First-principles data

crystal; case; theory; remark; Si-B Wiberg bond order (bond to the leaving group); intrinsic atomic orbital charge on the central Si [e]; intrinsic atomic orbital charge on the leaving B [e]; Si-O Wiberg bond order (new bond)
third intermediate in the aqueous cleavage of the Si-B bond of SiF3-BH3⁻ (a cluster model of boron-doped silicon) by OH⁻; "3 further explicit waters, etchant at 1 mol/L, associative path; at this point: adduct"; ωB97M-V/SMD//B3LYP-D4; continuum solvation is poor at so high a charge; 0.28; 1.91; -0.39; 0.87